isotropic Eliashberg theory in PBEsol predicts that SrGaN (P4/nmm) has an isotropic Migdal–Eliashberg critical temperature of 0.0 K. isotropic Eliashberg theory in PBEsol gives Hf$_{4}$PdAg (P4/mmm, No. 123) an isotropic Migdal–Eliashberg critical temperature of 0.2 K. isotropic Eliashberg theory in r2SCAN gives Th$_{2}$CH$_{3}$ (P$\bar{3}$m1, No. 164) an isotropic Migdal–Eliashberg critical temperature of 15.6 K. isotropic Eliashberg theory in PBEsol gives Mg$_{2}$PdSi$_{2}$ (I4$_{1}$/amd, No. 141) an isotropic Migdal–Eliashberg critical temperature of 2.5 K. isotropic Eliashberg theory in PBEsol gives LiN (I$\bar{4}$m2, No. 119) an isotropic Migdal–Eliashberg critical temperature of 0.0 K. isotropic Eliashberg theory in PBEsol gives HfHgBi (P4/nmm) an isotropic Migdal–Eliashberg critical temperature of 0.0 K. isotropic Eliashberg theory in PBEsol gives ScCu2Al (Fm-3m) an isotropic Migdal–Eliashberg critical temperature of 0.0 K. isotropic Eliashberg theory in PBEsol gives Li2Cu3Si (R-3m) an isotropic Migdal–Eliashberg critical temperature of 0.5 K.